Simulation summary

- GdI<sub>2</sub> (gadolinium(II) iodide) (space group P-3m1): r2SCAN+rVV10 calculated E<sub>g</sub> 0.00 eV
- barium tin phosphide (Ba<sub>3</sub>SnP<sub>3</sub>) (space group P2<sub>1</sub>/c): r2SCAN+rVV10 shear modulus G 23 GPa, Young's modulus of elasticity 58 GPa
- Th2Ru2In (space group P4/mbm): DFT-PBEsol V/N 21.7 Å³ per atom
- Al<sub>3</sub>GaSbAs<sub>3</sub> (space group Pmm2): DFT-HSE06 magnetization M 0.00 Bohr magnetons per atom